| Crystal | Space group | System | Theory | Electronic DOS in a window of about ±0.2 eV centered on the Fermi energy [states/eV per atom] |
|---|---|---|---|---|
| (10-11)-oriented Ni2 Pd2 Zn3 surface | R-3m | slab thickness = 10.5 Å | TM | 0.505 |